Computed values

PBEsol+D3 gives Li₃AgCl₄ (No. 121) a V/N of 20.9 A^3/atom.
DFT (PBEsol) gives antifluorite dimagnesium carbide a min. optical phonon freq. at Γ (imag. as negative) of 375.8 cm⁻¹, a ⟨ε_∞⟩ of 8.800, an orientationally averaged refractive index in the long-wavelength limit of 2.966 and an optical birefringence (extraordinary minus ordinary) of 0.000.